r²SCAN predicts that Ga2 La8 Pt1 [C2/m] has a zz component of the Pt electric-field-gradient tensor in its principal axis system of -8.60 ×10²¹ V/m² and an asymmetry parameter η of the Pt EFG tensor of 0.85.
r²SCAN predicts that Au1 Hf2 Pd3 [P4mm] has a zz component of the Au electric-field-gradient tensor in its principal axis system of -20.3 ×10²¹ V/m², an asymmetry parameter η of the Au EFG tensor of 0.00, an abs(C_Q) for Au of 269 MHz and a maximum gold nuclear quadrupole resonance (NQR) frequency of 135 MHz.
r²SCAN+rVV10 gives Na2HgSiS4 [I-4] a zz component of the Hg electric-field-gradient tensor in its principal axis system of 8.33 ×10²¹ V/m², an asymmetry parameter η of the Hg EFG tensor of 0.02, an abs(C_Q) for Hg of 77.9 MHz and a maximum mercury nuclear quadrupole resonance (NQR) frequency of 39.0 MHz.
r²SCAN gives MgOsF6 [R-3] a zz component of the Os electric-field-gradient tensor in its principal axis system of 45.4 ×10²¹ V/m² and an asymmetry parameter η of the Os EFG tensor of 0.14.
r²SCAN gives CaPt2Si [P6222] a zz component of the Pt electric-field-gradient tensor in its principal axis system of 26.6 ×10²¹ V/m² and an asymmetry parameter η of the Pt EFG tensor of 0.56.
r²SCAN+rVV10 predicts that Au1 Se3 Sr1 Y1 [Cmcm] has a zz component of the Au electric-field-gradient tensor in its principal axis system of 10.1 ×10²¹ V/m², an asymmetry parameter η of the Au EFG tensor of 0.81, an abs(C_Q) for Au of 133 MHz and a maximum gold nuclear quadrupole resonance (NQR) frequency of 73.5 MHz.
r²SCAN predicts that Ti5NbIr2 [P-4m2] has a zz component of the Ir electric-field-gradient tensor in its principal axis system of -4.36 ×10²¹ V/m² and an asymmetry parameter η of the Ir EFG tensor of 0.02.
r²SCAN+rVV10 predicts that Au1 I4 In1 [I4̄] has a zz component of the Au electric-field-gradient tensor in its principal axis system of 0.48 ×10²¹ V/m², an asymmetry parameter η of the Au EFG tensor of 0.00, an abs(C_Q) for Au of 6.30 MHz and a maximum gold nuclear quadrupole resonance (NQR) frequency of 3.15 MHz.
r²SCAN predicts that Au2 Pd5 Ta1 [I4/mmm] has a zz component of the Au electric-field-gradient tensor in its principal axis system of 1.75 ×10²¹ V/m² and an asymmetry parameter η of the Au EFG tensor of 0.00.
r²SCAN gives Au1 Fr3 Si4 [Pmmn] a zz component of the Au electric-field-gradient tensor in its principal axis system of -49.6 ×10²¹ V/m², an asymmetry parameter η of the Au EFG tensor of 0.09, an abs(C_Q) for Au of 656 MHz and a maximum gold nuclear quadrupole resonance (NQR) frequency of 328 MHz.
r²SCAN+rVV10 gives BaHgSn2Cl8 [P-1] a zz component of the Hg electric-field-gradient tensor in its principal axis system of -51.5 ×10²¹ V/m² and an asymmetry parameter η of the Hg EFG tensor of 0.19.
r²SCAN gives F6 Hg1 Ru1 [P1̄] a zz component of the Hg electric-field-gradient tensor in its principal axis system of 13.4 ×10²¹ V/m², an asymmetry parameter η of the Hg EFG tensor of 0.78, an abs(C_Q) for Hg of 125 MHz and a maximum mercury nuclear quadrupole resonance (NQR) frequency of 68.6 MHz.
r²SCAN gives Rh2IrAl [I4/mmm] a zz component of the Ir electric-field-gradient tensor in its principal axis system of -2.16 ×10²¹ V/m², an asymmetry parameter η of the Ir EFG tensor of 0.00, an abs(C_Q) for Ir of 42.6 MHz and a maximum iridium nuclear quadrupole resonance (NQR) frequency of 21.3 MHz.
r²SCAN gives Ba2 Ca1 Pt2 [P4/mbm] a zz component of the Pt electric-field-gradient tensor in its principal axis system of -7.44 ×10²¹ V/m² and an asymmetry parameter η of the Pt EFG tensor of 0.73.
r²SCAN+rVV10 predicts that Ag2 Ge1 Hg1 Se4 [I4̄2m] has a zz component of the Ge electric-field-gradient tensor in its principal axis system of -0.25 ×10²¹ V/m², an abs(C_Q) for Ge of 1.18 MHz and a maximum germanium nuclear quadrupole resonance (NQR) frequency of 0.197 MHz.
r²SCAN predicts that Rh5Ir4Pt [P4/mmm] has a zz component of the Pt electric-field-gradient tensor in its principal axis system of 2.10 ×10²¹ V/m² and an asymmetry parameter η of the Pt EFG tensor of 0.00.